DFT results

Calculations on Al-terminated Ni2Al3(10-11) slab with adsorbed cyclo[C(CH)CCCHCH] with rev-vdW-DF2 yield a smallest bond length between C of the adsorbate and Al of the surface of 1.96 Å, a d_max(C-H) within the adsorbate of 1.10 Å and a longest C–C bond in the adsorbed species of 1.49 Å. With rev-vdW-DF2, we obtain for CH3 adsorbed on Al-terminated RuAl(100) precovered with 6.5 CH3 per nm² (1.07 nm² cell) (remark: the layer rearranges into a higher form than its reference, and a lower one may exist) a smallest bond length between C of the adsorbate and Al of the surface of 1.99 Å and a C-H bond length of the adsorbed species of 1.10 Å. Calculations on Al(C2H5)3Cl on Al/Cu-terminated η2-CuAl(001) (axis setting b < c < a) with rev-vdW-DF2 yield a smallest bond length between C of the adsorbate and Al of the surface of 2.07 Å, a smallest bond length between Cl of the adsorbate and Al of the surface of 2.46 Å, a d_max(Al-C) within the adsorbate of 2.24 Å, a longest C–C bond in the adsorbed species of 1.54 Å and an Al-Cl bond length of the adsorbed species of 2.30 Å.